Simulation summary

Formula; Space group; Method; Result
Sc8CN3; #166; r2SCAN meta-GGA; "plasma energy 3.3 eV; root mean square Fermi speed 0.35 ×10⁶ m/s; coupling weighted logarithmic mean phonon energy 33 meV; coupling weighted root mean square phonon energy 39 meV; lambda times mean square phonon energy 400 meV²; phonon energy below which half of lambda lies 33 meV"
HoRh2B2C; #139; r2SCAN meta-GGA; "plasma energy (a) 4.9 eV; plasma energy (c) 4.4 eV"
DyAl; #57; r2SCAN meta-GGA; "plasma energy (a) 1.6 eV; plasma energy (b) 2.1 eV; plasma energy (c) 2.9 eV"
BaPt2; Fd-3m; r2SCAN meta-GGA; "plasma energy 3.4 eV; root mean square Fermi speed 0.46 ×10⁶ m/s; coupling weighted logarithmic mean phonon energy 9.1 meV; coupling weighted root mean square phonon energy 10 meV; lambda times mean square phonon energy 34 meV²; phonon energy below which half of lambda lies 10 meV"